* Zr3NbV4Ge4 (I4mm): r2SCAN E_f -0.69 eV/atom
* 1T-SiTe2 (P-3m1), -1% [11-20] uniaxial strain: LDA density of states within about 0.2 eV of the Fermi energy 0.471 states/eV per atom, average electron speed at the Fermi level 5.321 10⁵ m/s
* Si3GeSn2 (I-4m2), +1% biaxial strain in the (001) plane: HSE06 theoretical energy band gap 0.73 eV
* BeZn3S4 (P-43m), +1.6% [001] uniaxial strain: HSEsol theoretical energy band gap 3.83 eV